Simulation summary

| compound | symmetry | case | method | remark | result |
|---|---|---|---|---|---|
| KRh2As2 | I4/mmm | r2SCAN structure | LAK + Boltzmann transport with a constant mean free path | the same calculation in r2SCAN missed its lab check; so anisotropic that a polycrystal's value can lie far from the mean | ordinary RH at 295 K (H ∥ a, low-field limit, negative if electron-like) -7.33 ×10⁻¹⁰ m³/C; weak-field ordinary Hall constant at 295 K for a c-axis field (positive if hole-like) -8.17 ×10⁻¹⁰ m³/C; directionally averaged low-field Hall coefficient R0 at T = 295 K -7.61 ×10⁻¹⁰ m³/C |
| EuGe2-type CaSi2 | P-3m1 | - | PBEsol + Boltzmann transport with electron-phonon scattering | the same calculation in r2SCAN missed its lab check on Hall coefficients for a constant mean free path; the functionals disagree on the Hall coefficient's sign | ordinary RH at 295 K (H ∥ a, low-field limit, negative if electron-like) 1.49 ×10⁻¹⁰ m³/C; weak-field ordinary Hall constant at 295 K for a c-axis field (positive if hole-like) -4.62 ×10⁻¹⁰ m³/C; directionally averaged low-field Hall coefficient R0 at T = 295 K -0.548 ×10⁻¹⁰ m³/C; phonon-limited μH at 295 K (from directional averages) 2.6 cm²/(V s) |
| Sn4Pt | Ccce | at the r2SCAN equilibrium geometry, lattice constants ordered c < a < b | HSE06 + Boltzmann transport with a constant relaxation time | the same calculation in r2SCAN missed its lab check on Hall coefficients for a constant mean free path; a component's sign depends on the scattering that is assumed | ordinary RH at 295 K (H ∥ a, low-field limit, negative if electron-like) 4.09 ×10⁻¹⁰ m³/C; ordinary low-field Hall coefficient RH for B ∥ b at 295 K (negative for electrons) 11.5 ×10⁻¹⁰ m³/C; weak-field ordinary Hall constant at 295 K for a c-axis field (positive if hole-like) 10.5 ×10⁻¹⁰ m³/C; directionally averaged low-field Hall coefficient R0 at T = 295 K 8.72 ×10⁻¹⁰ m³/C |
| Pd5Sr | P6/mmm | structure optimized with r2SCAN | r2SCAN with spin–orbit coupling + Boltzmann transport with a constant relaxation time | the same calculation in r2SCAN missed its lab check on Hall coefficients for a constant mean free path; the mean Hall coefficient's sign depends on the scattering that is assumed | ordinary RH at 295 K (H ∥ a, low-field limit, negative if electron-like) -1.17 ×10⁻¹⁰ m³/C; weak-field ordinary Hall constant at 295 K for a c-axis field (positive if hole-like) 0.692 ×10⁻¹⁰ m³/C; directionally averaged low-field Hall coefficient R0 at T = 295 K -0.548 ×10⁻¹⁰ m³/C |
| Ga5Ni | I4/mcm | structure optimized with r2SCAN | LAK + Boltzmann transport with a constant mean free path | the same calculation in r2SCAN missed its lab check; the mean Hall coefficient's sign depends on the scattering that is assumed; so anisotropic that a polycrystal's value can lie far from the mean | ordinary RH at 295 K (H ∥ a, low-field limit, negative if electron-like) -0.323 ×10⁻¹⁰ m³/C; weak-field ordinary Hall constant at 295 K for a c-axis field (positive if hole-like) -7.09 ×10⁻¹⁰ m³/C; directionally averaged low-field Hall coefficient R0 at T = 295 K -2.58 ×10⁻¹⁰ m³/C |
| GaNi2Y2 | Immm | crystal structure from r²SCAN, cell edges a, b, c in order of increasing length | r2SCAN + Boltzmann transport with a constant relaxation time | this method missed its lab check on Hall coefficients for a constant mean free path; a component's sign depends on the scattering that is assumed; so anisotropic that a polycrystal's value can lie far from the mean | ordinary RH at 295 K (H ∥ a, low-field limit, negative if electron-like) -0.648 ×10⁻¹⁰ m³/C; ordinary low-field Hall coefficient RH for B ∥ b at 295 K (negative for electrons) 3.81 ×10⁻¹⁰ m³/C; weak-field ordinary Hall constant at 295 K for a c-axis field (positive if hole-like) 3.74 ×10⁻¹⁰ m³/C; directionally averaged low-field Hall coefficient R0 at T = 295 K 2.30 ×10⁻¹⁰ m³/C |
| Sn3GaZr5 | P6_3/mcm | structure optimized with r2SCAN | r2SCAN with spin–orbit coupling + Boltzmann transport with a constant relaxation time | the same calculation in r2SCAN missed its lab check on Hall coefficients for a constant mean free path; the mean Hall coefficient's sign depends on the scattering that is assumed; may not be converged; so anisotropic that a polycrystal's value can lie far from the mean | ordinary RH at 295 K (H ∥ a, low-field limit, negative if electron-like) 0.505 ×10⁻¹⁰ m³/C; weak-field ordinary Hall constant at 295 K for a c-axis field (positive if hole-like) 4.63 ×10⁻¹⁰ m³/C; directionally averaged low-field Hall coefficient R0 at T = 295 K 1.88 ×10⁻¹⁰ m³/C |
| IrSrP | P2_13 | structure optimized with r2SCAN | PBEsol + Boltzmann transport with a constant relaxation time | the same calculation in r2SCAN missed its lab check on Hall coefficients for a constant mean free path | ordinary Hall coefficient for ωcτ ≪ 1 at 295 K (RH < 0 for electrons) 13.2 ×10⁻¹⁰ m³/C |
| Sn4Sr | Cmcm | DFT-r2SCAN optimised structure, a0 < c0 < b0 | r2SCAN + Boltzmann transport with a constant mean free path | this method missed its lab check; the bands' parts of the mean Hall coefficient nearly cancel, so unequal scattering could change even its sign | ordinary RH at 295 K (H ∥ a, low-field limit, negative if electron-like) 0.569 ×10⁻¹⁰ m³/C; ordinary low-field Hall coefficient RH for B ∥ b at 295 K (negative for electrons) 2.28 ×10⁻¹⁰ m³/C; weak-field ordinary Hall constant at 295 K for a c-axis field (positive if hole-like) -0.236 ×10⁻¹⁰ m³/C; directionally averaged low-field Hall coefficient R0 at T = 295 K 0.870 ×10⁻¹⁰ m³/C |
| InPt2Ca2 | C2/c | relaxed using the r2SCAN functional, b the shortest axis and a the longest | r2SCAN with spin–orbit coupling + Boltzmann transport with a constant mean free path | the same calculation in r2SCAN missed its lab check; the mean Hall coefficient's sign depends on the scattering that is assumed | directionally averaged low-field Hall coefficient R0 at T = 295 K 2.17 ×10⁻¹⁰ m³/C |
| CaIrSn2 | Cmcm | r2SCAN structure, axes a < c < b | HSE06 + Boltzmann transport with a constant mean free path | the same calculation in r2SCAN missed its lab check | ordinary RH at 295 K (H ∥ a, low-field limit, negative if electron-like) 0.941 ×10⁻¹⁰ m³/C; ordinary low-field Hall coefficient RH for B ∥ b at 295 K (negative for electrons) 7.18 ×10⁻¹⁰ m³/C; weak-field ordinary Hall constant at 295 K for a c-axis field (positive if hole-like) 2.40 ×10⁻¹⁰ m³/C; directionally averaged low-field Hall coefficient R0 at T = 295 K 3.51 ×10⁻¹⁰ m³/C |
| Sn2Au2Ba | P4/nmm | structure optimized with r2SCAN | LAK + Boltzmann transport with a constant relaxation time | the same calculation in r2SCAN missed its lab check on Hall coefficients for a constant mean free path; so anisotropic that a polycrystal's value can lie far from the mean | ordinary RH at 295 K (H ∥ a, low-field limit, negative if electron-like) 5.17 ×10⁻¹⁰ m³/C; weak-field ordinary Hall constant at 295 K for a c-axis field (positive if hole-like) -2.01 ×10⁻¹⁰ m³/C; directionally averaged low-field Hall coefficient R0 at T = 295 K 2.78 ×10⁻¹⁰ m³/C |
| Co3ZrB2 | R-3m | structure optimized with r2SCAN | HSE06 + Boltzmann transport with a constant relaxation time | the same calculation in r2SCAN missed its lab check on Hall coefficients for a constant mean free path; so anisotropic that a polycrystal's value can lie far from the mean | ordinary RH at 295 K (H ∥ a, low-field limit, negative if electron-like) 3.31 ×10⁻¹⁰ m³/C; weak-field ordinary Hall constant at 295 K for a c-axis field (positive if hole-like) -1.51 ×10⁻¹⁰ m³/C; directionally averaged low-field Hall coefficient R0 at T = 295 K 1.70 ×10⁻¹⁰ m³/C |
| Ag2SrSi2 | I4/mmm | structure optimized with r2SCAN | PBEsol + Boltzmann transport with a constant relaxation time | the same calculation in r2SCAN missed its lab check on Hall coefficients for a constant mean free path; a component's sign depends on the scattering that is assumed | ordinary RH at 295 K (H ∥ a, low-field limit, negative if electron-like) -0.876 ×10⁻¹⁰ m³/C; weak-field ordinary Hall constant at 295 K for a c-axis field (positive if hole-like) -0.343 ×10⁻¹⁰ m³/C; directionally averaged low-field Hall coefficient R0 at T = 295 K -0.698 ×10⁻¹⁰ m³/C |
| Pt2Ta | Cmcm | r2SCAN-optimized geometry, lattice parameters a > b > c | r2SCAN + Boltzmann transport with a constant relaxation time | this method missed its lab check on Hall coefficients for a constant mean free path | ordinary RH at 295 K (H ∥ a, low-field limit, negative if electron-like) 2.74 ×10⁻¹⁰ m³/C; ordinary low-field Hall coefficient RH for B ∥ b at 295 K (negative for electrons) 1.35 ×10⁻¹⁰ m³/C; weak-field ordinary Hall constant at 295 K for a c-axis field (positive if hole-like) 2.79 ×10⁻¹⁰ m³/C; directionally averaged low-field Hall coefficient R0 at T = 295 K 2.29 ×10⁻¹⁰ m³/C |
| CrB-type YSi | - | at the r2SCAN equilibrium geometry, lattice constants ordered c < a < b | r2SCAN with spin–orbit coupling + Boltzmann transport with a constant relaxation time | the same calculation in r2SCAN missed its lab check on Hall coefficients for a constant mean free path; so anisotropic that a polycrystal's value can lie far from the mean | ordinary RH at 295 K (H ∥ a, low-field limit, negative if electron-like) 0.911 ×10⁻¹⁰ m³/C; ordinary low-field Hall coefficient RH for B ∥ b at 295 K (negative for electrons) 7.26 ×10⁻¹⁰ m³/C; weak-field ordinary Hall constant at 295 K for a c-axis field (positive if hole-like) 5.16 ×10⁻¹⁰ m³/C; directionally averaged low-field Hall coefficient R0 at T = 295 K 4.44 ×10⁻¹⁰ m³/C |
| LuTe3 | Cmcm | r2SCAN structure, axes a < c < b | HSE06 + Boltzmann transport with a constant mean free path | the same calculation in r2SCAN missed its lab check; without dispersion, so weakly bound layers or chains may lie too far apart; so anisotropic that a polycrystal's value can lie far from the mean; numerically unsure, as it hardly conducts in one direction | ordinary RH at 295 K (H ∥ a, low-field limit, negative if electron-like) -2.05 ×10⁻¹⁰ m³/C; ordinary low-field Hall coefficient RH for B ∥ b at 295 K (negative for electrons) 0.018 ×10⁻¹⁰ m³/C; weak-field ordinary Hall constant at 295 K for a c-axis field (positive if hole-like) -7.73 ×10⁻¹⁰ m³/C; directionally averaged low-field Hall coefficient R0 at T = 295 K -3.25 ×10⁻¹⁰ m³/C |
| CaNiN | P42/mmc | r2SCAN structure | LAK + Boltzmann transport with a constant relaxation time | the same calculation in r2SCAN missed its lab check on Hall coefficients for a constant mean free path; a component's sign depends on the scattering that is assumed; so anisotropic that a polycrystal's value can lie far from the mean; numerically unsure, as it hardly conducts in one direction | ordinary RH at 295 K (H ∥ a, low-field limit, negative if electron-like) 3.44 ×10⁻¹⁰ m³/C; weak-field ordinary Hall constant at 295 K for a c-axis field (positive if hole-like) 0.126 ×10⁻¹⁰ m³/C; directionally averaged low-field Hall coefficient R0 at T = 295 K 2.33 ×10⁻¹⁰ m³/C |
| β-LiSn | I41/amd | r2SCAN structure | r2SCAN with spin–orbit coupling + Boltzmann transport with a constant relaxation time | the same calculation in r2SCAN missed its lab check on Hall coefficients for a constant mean free path | ordinary RH at 295 K (H ∥ a, low-field limit, negative if electron-like) 7.02 ×10⁻¹⁰ m³/C; weak-field ordinary Hall constant at 295 K for a c-axis field (positive if hole-like) 2.01 ×10⁻¹⁰ m³/C; directionally averaged low-field Hall coefficient R0 at T = 295 K 5.35 ×10⁻¹⁰ m³/C |
| MgLaSi2 | I4_1/amd | structure optimized with r2SCAN | LAK + Boltzmann transport with a constant relaxation time | the same calculation in r2SCAN missed its lab check on Hall coefficients for a constant mean free path; so anisotropic that a polycrystal's value can lie far from the mean | ordinary RH at 295 K (H ∥ a, low-field limit, negative if electron-like) -3.13 ×10⁻¹⁰ m³/C; weak-field ordinary Hall constant at 295 K for a c-axis field (positive if hole-like) -4.28 ×10⁻¹⁰ m³/C; directionally averaged low-field Hall coefficient R0 at T = 295 K -3.52 ×10⁻¹⁰ m³/C |
| ScNi2Ga | Fm-3m | r2SCAN structure | PBEsol + Boltzmann transport with a constant mean free path | the same calculation in r2SCAN missed its lab check | ordinary Hall coefficient for ωcτ ≪ 1 at 295 K (RH < 0 for electrons) 1.08 ×10⁻¹⁰ m³/C |
| ordered ZrSb0.5P0.5 | P6_3/mmc | structure optimized with r2SCAN | PBEsol + Boltzmann transport with a constant relaxation time | the same calculation in r2SCAN missed its lab check on Hall coefficients for a constant mean free path | ordinary RH at 295 K (H ∥ a, low-field limit, negative if electron-like) -8.45 ×10⁻¹⁰ m³/C; weak-field ordinary Hall constant at 295 K for a c-axis field (positive if hole-like) -7.63 ×10⁻¹⁰ m³/C; directionally averaged low-field Hall coefficient R0 at T = 295 K -8.18 ×10⁻¹⁰ m³/C |
| Ni2CaP2 | I4/mmm | structure optimized with r2SCAN | LAK + Boltzmann transport with a constant mean free path | the same calculation in r2SCAN missed its lab check | ordinary RH at 295 K (H ∥ a, low-field limit, negative if electron-like) -0.407 ×10⁻¹⁰ m³/C; weak-field ordinary Hall constant at 295 K for a c-axis field (positive if hole-like) 0.032 ×10⁻¹⁰ m³/C; directionally averaged low-field Hall coefficient R0 at T = 295 K -0.261 ×10⁻¹⁰ m³/C |
| TiGeSb | P4/nmm | r2SCAN structure | r2SCAN with spin–orbit coupling + Boltzmann transport with a constant mean free path | the same calculation in r2SCAN missed its lab check; a component's sign depends on the scattering that is assumed; so anisotropic that a polycrystal's value can lie far from the mean | ordinary RH at 295 K (H ∥ a, low-field limit, negative if electron-like) 2.84 ×10⁻¹⁰ m³/C; weak-field ordinary Hall constant at 295 K for a c-axis field (positive if hole-like) 3.68 ×10⁻¹⁰ m³/C; directionally averaged low-field Hall coefficient R0 at T = 295 K 3.12 ×10⁻¹⁰ m³/C |